{"formula": "monoclinic HfO2", "case": "La_{Hf}-F_{O} complex, charge -2, on the O site with 3 Hf at 2.04 to 2.14 Å, atom: O with 2 Hf at 1.98 to 2.07 Å and 1 La at 2.23 Å, 2.2 Å from the defect", "xc": "r²SCAN", "Bader charge of O (ground state) [e]": -1.29, "change in the Bader charge of O (from the perfect crystal) [e]": 0.00}